r2SCAN gives InN in the P63mc structure containing 8.9×10²⁰ tin impurities per cubic centimeter on 2.78% of the indium lattice positions (periodic array of neutral dopants, at the undoped r2SCAN lattice) (remark: the same calculation in HSE06 missed its lab check) a change from spin-orbit coupling in the optical effective mass (undoped host with as many electrons in rigid bands) of 0.0 %.
r2SCAN gives Si-doped BAs (F-43m, 3.12% of As sites substituted, 1.1×10²¹ cm⁻³) (periodic array of neutral dopants, at the undoped r2SCAN lattice) (remark: the same calculation in HSE06 missed its lab check) a change from spin-orbit coupling in the optical effective mass (undoped host with as many holes in rigid bands) of 10 %.
r2SCAN gives anatase-phase TiO₂ (space group I41/amd) with 3.12% of the O atoms replaced by F (1.8×10²¹ cm⁻³) (periodic array of neutral dopants, at the undoped r2SCAN lattice) (remark: the same calculation in HSE06 missed its lab check) a change from spin-orbit coupling in the optical effective mass (undoped host with as many electrons in rigid bands) of 0.0 %.
r2SCAN gives MgZnO₂ in space group Pmc2₁ with 3.12% In substitution on the Zn sublattice, 6.6×10²⁰ cm⁻³ (ordered alloy, periodic array of neutral dopants, at the undoped r2SCAN lattice) (remark: the same calculation in HSE06 missed its lab check) a change from spin-orbit coupling in the optical effective mass (undoped host with as many electrons in rigid bands) of 0.0 %.